Simulation summary

HSE06 hybrid DFT run on non-crystalline InGaZnO4, O vacancy (charge +1; the missing O was bonded to 2 In and 1 Ga; nearest metals Ga at 1.9 Å, In at 2.1 Å, In at 3.0 Å, Ga at 3.7 Å and Ga at 3.7 Å) (remark: not checked against measurements; a learned potential made the glass; it may ionize in a larger cell) finished: energy above the average of the two neighbouring charge states (positive values indicate a form that is never stable) = 0.30 eV